Within optB88-vdW, cadmium thiogallate (CdGa₂S₄) (Fd-3m) is found to have a calculated smallest direct gap of 1.178 eV. As measured, CdGa2S4 (thiogallate, I-4) has a smallest direct gap of 3.25 eV (300 K, forbidden transition, optical). Within PBEsol, δ-tantalum mononitride is found to have a mean Fermi velocity of 10.36 10⁵ m/s.